DFT results

Calculations on glassy Ta0.74Sr0.21Hf0.05O2.16 with r2SCAN with HSE06's shift (remark: a learned potential made the glass) yield a calculated Tauc gap of 4.820 eV and a refractive index at 633 nm of 2.029.
Calculations on amorphous Al60Si40 oxynitride with 10% N with r2SCAN with HSE06's shift (remark: a learned potential made the glass) yield a calculated Tauc gap of 5.754 eV and a refractive index at 633 nm of 1.664.
With r2SCAN with HSE06's shift, we obtain for glassy Nb0.53La0.47O2.03 (remark: a learned potential made the glass) a calculated Tauc gap of 4.703 eV and a refractive index at 633 nm of 2.086.
With r2SCAN with HSE06's shift, we obtain for glassy silicon magnesium oxynitride (Mg/(Si+Mg) = 0.26, N/(N+O) = 0.16) (remark: a learned potential made the glass) a calculated Tauc gap of 5.874 eV and a refractive index at 633 nm of 1.606.
With r2SCAN with HSE06's shift, we obtain for amorphous Sn74In26 oxide (remark: a learned potential made the glass) a calculated Tauc gap of 2.077 eV and a refractive index at 633 nm of 2.117.
Calculations on glassy Ge0.27As0.12Se0.61 with r2SCAN with HSE06's shift (remark: a learned potential made the glass; this method failed a lab check: Tauc gap, between like materials) yield a calculated Tauc gap of 1.469 eV.
With r2SCAN with HSE06's shift, we obtain for glassy silicon aluminum oxynitride (Al/(Si+Al) = 0.43, N/(N+O) = 0.4) (remark: a learned potential made the glass) a calculated Tauc gap of 5.199 eV and a refractive index at 633 nm of 1.761.
With r2SCAN with HSE06's shift, we obtain for amorphous Ge23Sb23Te54 (remark: a learned potential made the glass; this method failed a lab check: Tauc gap, between like materials) a calculated Tauc gap of 0.550 eV.
With r2SCAN with HSE06's shift, we obtain for glassy Ta0.56Ti0.29Ba0.15O2.13 (remark: a learned potential made the glass) a calculated Tauc gap of 4.456 eV and a refractive index at 633 nm of 2.104.
Calculations on amorphous Zr86Sc14 oxide with r2SCAN with HSE06's shift (remark: a learned potential made the glass) yield a calculated Tauc gap of 5.076 eV and a refractive index at 633 nm of 2.200.
With r2SCAN with HSE06's shift, we obtain for glassy Ti0.89Ta0.11O2.06 (remark: a learned potential made the glass) a calculated Tauc gap of 4.091 eV and a refractive index at 633 nm of 2.397.
Calculations on amorphous Zr67Si33 oxide with r2SCAN with HSE06's shift (remark: a learned potential made the glass) yield a calculated Tauc gap of 5.353 eV and a refractive index at 633 nm of 1.948.
With r2SCAN with HSE06's shift, we obtain for glassy Hf0.75Lu0.25O1.88 (remark: a learned potential made the glass) a calculated Tauc gap of 5.537 eV and a refractive index at 633 nm of 2.055.
Calculations on glassy silicon boron oxynitride (B/(Si+B) = 0.26, N/(N+O) = 0.68) with r2SCAN with HSE06's shift (remark: a learned potential made the glass) yield a calculated Tauc gap of 4.908 eV and a refractive index at 633 nm of 1.862.
With r2SCAN with HSE06's shift, we obtain for glassy aluminum lanthanum lutetium oxynitride (La/(Al+La+Lu) = 0.34, Lu/(Al+La+Lu) = 0.09, N/(N+O) = 0.17) (remark: a learned potential made the glass) a calculated Tauc gap of 4.246 eV and a refractive index at 633 nm of 1.953.
Calculations on glassy Si0.5Mg0.39B0.11O1.55 with r2SCAN with HSE06's shift (remark: a learned potential made the glass) yield a calculated Tauc gap of 6.087 eV and a refractive index at 633 nm of 1.569.
Calculations on glassy Ta0.34Hf0.29Y0.24Ti0.13O2.05 with r2SCAN with HSE06's shift (remark: a learned potential made the glass) yield a calculated Tauc gap of 4.474 eV and a refractive index at 633 nm of 2.115.
With r2SCAN with HSE06's shift, we obtain for amorphous Hf94La6 oxide (remark: a learned potential made the glass) a calculated Tauc gap of 5.408 eV and a refractive index at 633 nm of 2.081.
With r2SCAN with HSE06's shift, we obtain for glassy Al0.55Na0.27Zr0.18O1.32 (remark: a learned potential made the glass) a calculated Tauc gap of 5.657 eV and a refractive index at 633 nm of 1.701.
With r2SCAN with HSE06's shift, we obtain for amorphous Al92Si8 oxide (remark: a learned potential made the glass) a calculated Tauc gap of 5.633 eV and a refractive index at 633 nm of 1.682.
With r2SCAN with HSE06's shift, we obtain for glassy Y0.62Hf0.16La0.13Si0.09O1.62 (remark: a learned potential made the glass) a calculated Tauc gap of 5.533 eV and a refractive index at 633 nm of 1.967.
Calculations on glassy Al0.62Zr0.38O1.69 with r2SCAN with HSE06's shift (remark: a learned potential made the glass) yield a calculated Tauc gap of 5.486 eV and a refractive index at 633 nm of 1.907.
Calculations on glassy Al0.47Sr0.19Hf0.18La0.16O1.49 with r2SCAN with HSE06's shift (remark: a learned potential made the glass) yield a calculated Tauc gap of 5.760 eV and a refractive index at 633 nm of 1.834.
Calculations on glassy Al0.61Hf0.33Ti0.06O1.7 with r2SCAN with HSE06's shift (remark: a learned potential made the glass) yield a calculated Tauc gap of 4.230 eV and a refractive index at 633 nm of 1.883.
Calculations on glassy silicon aluminum oxynitride (Al/(Si+Al) = 0.31, N/(N+O) = 0.46) with r2SCAN with HSE06's shift (remark: a learned potential made the glass) yield a calculated Tauc gap of 5.339 eV and a refractive index at 633 nm of 1.786.
Calculations on amorphous Ge22Se78 with r2SCAN with HSE06's shift (remark: a learned potential made the glass; this method failed a lab check: Tauc gap, between like materials) yield a calculated Tauc gap of 1.781 eV.
With r2SCAN with HSE06's shift, we obtain for glassy zirconium hafnium oxynitride (Hf/(Zr+Hf) = 0.23, N/(N+O) = 0.24) (remark: a learned potential made the glass) a calculated Tauc gap of 3.642 eV and a refractive index at 633 nm of 2.385.
With r2SCAN with HSE06's shift, we obtain for glassy As0.33Se0.43S0.24 (remark: a learned potential made the glass; this method failed a lab check: Tauc gap, between like materials) a calculated Tauc gap of 1.771 eV.
Calculations on glassy In0.64W0.2Ga0.09Sn0.07O1.83 with r2SCAN with HSE06's shift (remark: a learned potential made the glass) yield a calculated Tauc gap of 3.337 eV and a refractive index at 633 nm of 2.079.
Calculations on amorphous Hf35Ta24Si22La19 oxide with r2SCAN with HSE06's shift (remark: a learned potential made the glass) yield a calculated Tauc gap of 5.235 eV and a refractive index at 633 nm of 1.956.
With r2SCAN with HSE06's shift, we obtain for amorphous Si84Ti16 oxide (remark: a learned potential made the glass) a calculated Tauc gap of 5.444 eV and a refractive index at 633 nm of 1.555.
Calculations on glassy Ge0.38Te0.62 with r2SCAN with HSE06's shift (remark: a learned potential made the glass; this method failed a lab check: Tauc gap, between like materials) yield a calculated Tauc gap of 0.494 eV.